| formula | system | functional | remark | Si 2p3/2 core-level binding energy (CLBE, from the surface's pre-adsorption vacuum level, aligned to one measured peak) [eV] | ΔEB(Si 2p3/2) relative to the substrate line [eV] |
|---|---|---|---|---|---|
| bare Si(100), with buckled dimers (p(2×2)) | surface Si atom (bonded to 3 Si, and to C of the adsorbate; 0.4 Å below the adsorbate-free surface's top heavy atom; one of 2 alike) beside the adsorbed product of the step MgCp2 → Mg(C5H5)* + C5H5*, coverage 0.85 per nm² | HSE06 ΔSCF on r2SCAN+rVV10 geometries | its lab check passed, but had no case like this; the product may have lower forms | 104.98 | 0.69 |